{"compound": "Zr2NbSi2", "space_group": "P4/mbm", "system": "(111) face", "method": "r2SCAN", "work function Φ [eV]": 4.1}
{"compound": "Pb3SnTe4", "space_group": "P4/mmm", "method": "r2SCAN+rVV10", "mass density [g cm⁻³]": 7.73, "formation energy with respect to competing phases [meV/atom]": 5, "cohesion energy [eV/atom]": 3.28}
{"compound": "MgAg5Zn4", "space_group": "P4/mmm", "method": "r2SCAN", "V/N [Å^3/atom]": 16}
{"compound": "YAl7N8", "space_group": "Cm", "system": "Ca(Al)", "method": "the study of a defect (r2SCAN, against HSE06's band edges, with one trapped carrier's self-interaction removed)", "E_f(defect) at E_F = (E_V + E_C)/2 for the most favorable chemical potentials [eV]": 1.07}
{"compound": "Al31TaO48", "space_group": "R3", "method": "r2SCAN", "formation energy per atom [eV/atom]": -3.2}
{"compound": "Cd4OS3", "space_group": "Pmn21", "method": "r2SCAN+rVV10, without spin-orbit coupling, over all directions", "m_e* [mₑ]": 0.15}
{"compound": "In5As3S3", "space_group": "Pmm2", "method": "the Wannier-Mott model (on r2SCAN's masses and permittivity)", "remark": "by the Wannier-Mott model", "theoretical electron–hole binding energy counted in the optical gap E_opt [eV]": 0.01}
{"compound": "ordered Hf0.5Zr0.5Ru", "space_group": "Fm-3m", "method": "r2SCAN", "magnetization M [μB per atom]": 0.0}
{"compound": "Sm2ErSi2", "space_group": "P4/mbm", "method": "r2SCAN", "remark": "4f moments left out; the magnetic order is undecided", "maximum local magnetic moment [μB]": 0.08, "magnetization [T]": 0.05, "magnitude of the spin polarisation of the Fermi-level density of states [%]": 2, "energy gain of the FM state over the most stable alternative spin configuration [meV per magnetic atom]": 1}
{"compound": "BaPd2Zn3", "space_group": "Cmcm", "system": "(110) face", "method": "r2SCAN", "remark": "on the Ba side of (110), S next to Ba, H to Pd", "r2SCAN E_act for H2S_ads dissociation [eV]": 0.01, "r2SCAN energy of H2S fragments coadsorbed on neighboring sites [eV]": -2.16, "H2S dissociation TS energy (r2SCAN) [eV]": -0.738}
{"compound": "MnCu5", "space_group": "C2/m", "method": "r2SCAN", "maximum local magnetic moment [μB]": 3.83, "magnetization [T]": 0.67, "magnitude of the spin polarisation of the Fermi-level density of states [%]": 23, "energy gain of the FM state over the most stable alternative spin configuration [meV per magnetic atom]": 27}
{"compound": "Y7Sc24NbO48", "space_group": "R-3", "method": "r2SCAN", "mass density [g cm⁻³]": 4.24, "formation energy with respect to competing phases [meV/atom]": 45, "cohesion energy [eV/atom]": 7.13}
{"compound": "Ta4Nb2C5", "space_group": "C2/m", "system": "Cl(i)", "method": "r2SCAN", "binding energy of a single interstitial Cl atom [eV]": -2.55, "volume change on inserting one Cl atom [Å3]": 15.0, "ΔM_tot of the cell on adding one Cl atom [μB]": 0.00}
{"compound": "Ag3MnF7", "space_group": "Cm", "method": "r2SCAN+rVV10", "mass density [g cm⁻³]": 5.81, "formation energy with respect to competing phases [meV/atom]": 14, "cohesion energy [eV/atom]": 3.64}
{"compound": "CoScTe", "space_group": "F-43m", "method": "r2SCAN+rVV10", "V/N [Å^3/atom]": 18}
{"compound": "ZrTa2N", "space_group": "P4/nmm", "method": "r2SCAN", "formation energy per atom [eV/atom]": -0.9}
{"compound": "SrGa4O7", "space_group": "C2/c", "method": "r2SCAN", "mass density [g cm⁻³]": 4.64, "formation energy with respect to competing phases [meV/atom]": 6, "cohesion energy [eV/atom]": 5.02}
{"compound": "Li2CuCo2O6", "space_group": "C2/m", "system": "(10-1) face", "method": "r2SCAN", "surface energy [J/m2]": 0.9}
{"compound": "sulvanite-type Cu3VTe4", "space_group": "P-43m", "method": "r2SCAN+rVV10", "remark": "no self-trapped carrier was found", "self-trapping energy for holes [eV]": 0.00}
{"compound": "UBr3F", "space_group": "C2/m", "method": "r2SCAN+D4", "theoretical direct gap E_g^dir [eV]": 1.06}
{"compound": "ZrTi2Bi", "space_group": "Cmcm", "system": "(001) surface", "method": "r2SCAN", "surface energy [J/m2]": 1.3}
{"compound": "Mg2HgSe3", "space_group": "Cc", "system": "Cu on Hg's site", "method": "the study of a defect in HSE06 (with r2SCAN+rVV10's lattice and size correction)", "defect acceptor ionization energy E_A − E_V calculated with HSE06 [eV]": 0.84, "HSE06-calculated depth ΔE of the deepest defect level from the closer of E_c and E_v [eV]": 0.84}
{"compound": "Ca3Zr2O7", "space_group": "Cmc21", "method": "r2SCAN", "electron polaron level below the CBM [eV]": 0.91, "self-trapping energy E_ST for electrons [eV]": 0.18, "electron self-trapping energy at a metal or metalloid site [eV]": 0.18}
{"compound": "Ga2AlN3", "space_group": "Cmc21", "method": "TASK", "theoretical direct–fundamental bandgap difference (TASK) [eV]": 0.00}